{"compound": "SrPbO3", "space_group": "Imma", "method": "BLYP", "remark": "doubtful", "directionally averaged hole effective mass (harmonic mean) [mₑ]": 0.807}
{"compound": "InGaSb2", "space_group": "P3m1", "method": "PBEsol", "second-order elastic constant C44 [GPa]": 19.58, "Poisson's ratio (Voigt–Reuss–Hill average)": 0.280, "empirically predicted hardness HV [GPa]": 3.589, "aggregate compressional wave velocity VP [km s⁻¹]": 3.714, "isotropic aggregate VS [km s⁻¹]": 2.055, "Debye temperature ΘD from the average sound velocity [K]": 215.7}
{"compound": "Li2ZnSiO4", "space_group": "C2/m", "method": "GAM", "mean atomic volume [Å^3/atom]": 9.0}
{"compound": "FeCo4AgGa2", "space_group": "P4/mmm", "method": "PBEsol+DMFT", "largest screened d-shell local moment in the paramagnetic phase [μB]": 2.471, "largest unscreened (instantaneous) d-shell local moment [μB]": 2.707}
{"compound": "Cd6Rh2Pt", "space_group": "P-3m1", "method": "r²SCAN", "formation enthalpy [eV per atom]": -0.15}
{"compound": "Hg3S2Se", "space_group": "P63mc", "system": "+1% biaxial strain in the (0001) plane", "method": "r²SCAN", "energy relative to the unstrained structure [meV atom⁻¹]": 1.424, "direction-averaged in-plane stress σip (positive for tension) [GPa]": 0.862}
{"compound": "Co2TiSi2", "space_group": "I4/mmm", "method": "HSE06", "density of electronic states g(E) within roughly 0.2 eV on either side of the Fermi level [states/eV per atom]": 0.319}
{"compound": "Y2Co5P2", "space_group": "P4/mmm", "system": "+3% biaxial strain parallel to (001), zero out-of-plane strain", "method": "PBEsol", "density of electronic states g(E) within roughly 0.2 eV on either side of the Fermi level [states/eV per atom]": 0.699, "DOS spin polarization near EF [%]": -35.75, "largest atomic spin magnetic moment [μB]": 0.504, "energy relative to the unstrained structure [meV atom⁻¹]": 24.72, "direction-averaged in-plane stress σip (positive for tension) [GPa]": 8.910}
{"compound": "Ba3Zn2Sn4", "space_group": "C2/m", "system": "+2% biaxial strain in the (001) plane", "method": "PBEsol", "mean atomic volume [Å^3/atom]": 32.5}
{"compound": "C4H12F4O2Se2Sn2", "space_group": "P-1", "system": "at 1 GPa", "method": "r2SCAN+D3(BJ)-ATM", "calculated min. direct gap [eV]": 4.161}
{"compound": "Nb2CoCu", "space_group": "I4/mmm", "method": "r2SCAN+rVV10", "density of electronic states g(E) within roughly 0.2 eV on either side of the Fermi level [states/eV per atom]": 0.840}
{"compound": "Au2AgSb", "space_group": "P4/mmm", "method": "PET-MAD-S 1.6 (machine-learned potential)", "formation enthalpy [eV per atom]": 0.08}
{"compound": "Hf3RhMn2Al3", "space_group": "P-62m", "method": "MACE-MPA-0 (machine-learned potential)", "remark": "doubtful: it relaxed to a cell whose proportions differ from the given one's by over 8%", "mean atomic volume [Å^3/atom]": 16.3}
{"compound": "FeCo4Ni8", "space_group": "C2/m", "method": "PBEsol+DMFT", "largest screened d-shell local moment in the paramagnetic phase [μB]": 2.213, "largest unscreened (instantaneous) d-shell local moment [μB]": 2.568}
{"compound": "Cs2KYBr6", "space_group": "P4/mmm", "system": "P4/mmm order with 33% unlike pairs", "method": "HSE06", "energy relative to the Fm-3m ordering [meV atom⁻¹]": 100.6}
{"compound": "SrMgLiSi2", "space_group": "P4_2/mmc", "method": "LDA", "mean atomic volume [Å^3/atom]": 20.5}